PBE+D3(BJ) predicts that a two-dimensional crystal of HfSn2S6 (R-3) (N = 2 layers) has an E_vac − E_CBM of 5.83 eV.

DFT (PBEsol) predicts that the (100) surface of Fe2SeTe (Pmmn) (5.8 Å film) has a surface energy σ of 0.85 J/m².

PBE+D3(BJ) gives a two-dimensional crystal of 1T-tantalum disulfide (N = 2 layers) a near-Fermi-level density of states (DOS, window half-width ≈ 0.2 eV) of 0.487 states/eV per atom.

HSE06 hybrid DFT predicts that a two-dimensional crystal of SnSb2Se2Te2 (R3m) (thickness 1 layer) has a calculated direct band gap of 0.617 eV.